First-principles data

r²SCAN run on EuC2 (space group I4/mmm) finished: G-modulus = 30 GPa, E = 77 GPa
PBEsol run on Pd7Cu (space group Fm-3m) finished: enthalpy of formation = -0.04 eV/atom
a hydrogen-like model (on r²SCAN's band mass) run on CdZnSn2As4 (space group I-4), In on Cd's site (remark: a hydrogen-like estimate) finished: HSE06 donor ionization energy = 0.00 eV, HSE06 trap depth of the deepest defect level, relative to the nearest band edge = 0.00 eV
r²SCAN, against HSE06's band edges run on layered perovskite La2Ti2O7 (space group P2_1, No. 4), chlorine at an interstitial site finished: donor level below the CBM = 2.42 eV, acceptor ionization energy = 2.06 eV, depth of the defect's deepest level from the nearer band edge = 2.06 eV